First-principles data

## m-hafnium(IV) oxide, pair made of a vacant oxygen site and a substitutional niobium impurity at the hafnium site, charge +2, spin 1/2, on the O site with 3 Hf at a mean 2.08 Å, about C1 symmetry, nucleus: Hf with 6 O at 2.02 to 2.21 Å, 3.47 Å from the atom with the most spin
r2SCAN on HSE06 geometries results
remark: hardly checked against measurements for such a metal; the isotropic part lacks core polarization
isotropic hyperfine coupling constant of ¹⁷⁷Hf: 23.5 MHz
¹⁷⁷Hf anisotropic hyperfine parameter b (A∥ = a + 2b): 5.92 MHz